Calculated properties

Formula; Symmetry; Method; Magnetic moment [μB per atom]
LaScSi2O4N2; C2/c; HSE06; 0.00